Calculations on HfNi₂Ge (P6₃/mmc) with hybrid DFT (HSE06) yield a density of states within about 0.2 eV of the Fermi level of 0.509 states/eV per atom.